Computed values

formula & symmetry & system & method & remark & ω$_{max}$(Γ) [1/cm] \\
\hline
trigonal Au$_{2}$ClBr & No. 156 & - & optB88-vdW & without LO-TO splitting & 274 \\
γ''-iron mononitride & - & +0.5% biaxial strain in the (001) plane & GGA-PBE & without LO-TO splitting & 631 \\